1. a-As₂Se₃, one triplet O2 molecule, single-cell bottleneck, center-to-nearest-atom distance 2.51 Å in the pristine glass, closest approach 2.64 Å between O and As: PBE0-D3(BJ) on r2SCAN+rVV10 geometries (remark: not checked against measurements; a learned potential made the glass; the search can miss sites where the gas takes an electron or reacts; what the saddle joins is unconfirmed; the barrier is only a lower bound for its path) activation energy for permeation, from the gas phase to the top of the easiest path through the glass 0.96 eV, migration energy E_m (deepest site to the peak of the lowest-barrier path across the glass) 0.92 eV
2. amorphous TiSi2O6, one CO molecule, at one cell's bottleneck, in a ring of 3 Ti, 4 Si and 7 O atoms, centred 1.93 Å from the nearest atom of the undisturbed glass, closest contact C to O 2.40 Å: PBE0-D3(BJ) on r2SCAN+rVV10 geometries (remark: not checked against measurements; a learned potential made the glass) activation energy for permeation, from the gas phase to the top of the easiest path through the glass 0.80 eV, migration energy E_m (deepest site to the peak of the lowest-barrier path across the glass) 1.04 eV